DFT results

NbZrTi2Si8 (Cm) / SevenNet-l3i5 (machine-learned potential) / ΔHf: -0.58 eV per atom